Simulation summary

Compound & Space group & System & Method & Remark & Result & experiment \\
\hline
LuF$_{3}$ & P$\bar{3}$m1 & substitutional cadmium on the lutetium site (Cd$_{\mathrm{Lu}}$), 1-in-9 doping, with +1.2% equibiaxial strain parallel to (0001) & MACE-MPA-0 (machine-learned potential) & - & substitution energy 8.95 eV & - \\
ScBiAlGaO6 & R3 & - & WC & - & mean electron mass 0.65 electron masses & - \\
WGeSi & C2/m & (001) slab, 18.1 Å thick film & DFT (PBEsol) & - & work function 4.90 eV & - \\
rutile VO$_{2}$ & P4$_{2}$/mnm & (100) slab, 6.8 Å thick film & r²SCAN+rVV10 & - & work function 5.97 eV & VO2 (P21/c): work function 4.81 eV \\
CsRbZrCl$_{6}$ & F$\bar{4}$3m & neutral vacancy on the rubidium sublattice (V$_{\mathrm{Rb}}$), simulation box of 36 atoms & DFT (PBE) & - & computed widest gap near the Fermi level 3.653 eV; computed gap between filled and empty levels 0.000 eV & - \\
Ti$_{5}$Se$_{4}$ & I4/m & neutral selenium self-interstitial (Se$_{\mathrm{i}}$), Ti-rich environment, 27 atoms per supercell & DFT (PBE) & - & defect formation energy 5.28 eV & - \\
HfSSe & P3m1 & free-standing 2D crystal, 1 layer thick & PW91 & - & ionization potential 5.88 eV & - \\
Pt3S2Se4 & P-3m1 & - & r²SCAN+D3(BJ)-ATM & - & density of states within about 0.4 eV of the Fermi level 0.175 states/eV per atom & - \\
In$_{2}$Bi & P6$_{3}$/mmc & (11$\bar{2}$0) slab, 5.5 Å thick film & DFT (PBE) & - & work function 4.21 eV & - \\
HfGeSiN$_{4}$ & I2$_{1}$2$_{1}$2$_{1}$ & - & MACE-MPA-0 (machine-learned potential) & doubtful: it relaxed to a cell whose proportions differ from the given one's by over 8% & volume 11.7 Å³ per atom & - \\
Pb$_{2}$CdS$_{2}$Se & P$\bar{3}$m1 & - & DFT (PBEsol) & - & lattice constant a 4.097 Å; lattice constant c 10.03 Å; density 7.631 g/cm³; mean distance to the nearest neighbour 2.858 Å; shortest distance between two atoms 2.752 Å & - \\
Hf$_{2}$GeSiTe$_{2}$ & P$\bar{4}$m2 & neutral interstitial oxygen (O$_{\mathrm{i}}$), simulation box of 24 atoms & r2SCAN meta-GGA & doubtful: it relaxed to a cell whose proportions differ from the given one's by over 8% & density of states within about 0.4 eV of the Fermi level 0.206 states/eV per atom & - \\
InCu3O2 & R-3m & - & DFT (PBEsol) & - & energy of formation -0.43 eV per atom & - \\
PbSnBr6 & R3 & - & HSEsol & - & computed band gap 2.41 eV & - \\
AlInGaAs$_{3}$ & Cc & - & r2SCAN meta-GGA & - & mean electron mass 0.07 electron masses & - \\
FeRu$_{3}$ & P6$_{3}$/mmc & (0001) slab, 10.4 Å thick film & DFT (PBEsol) & doubtful & density of states within about 0.2 eV of the Fermi level 1.310 states/eV per atom & - \\